r²SCAN predicts that LaMnPdSi<sub>2</sub> in I-4m2, No. 119 has a free-carrier plasma frequency of 3.82 eV, a Fermi velocity v<sub>F</sub> (rms) of 5.88 ×10⁵ m/s, a ρλ of 21.6 ×10⁻¹⁶ Ω m², a ħω_p,min of 3.53 eV, an ω<sub>p</sub>,max of 4.34 eV and a resistivity × MFP along the best axis of 17.2 ×10⁻¹⁶ Ω m².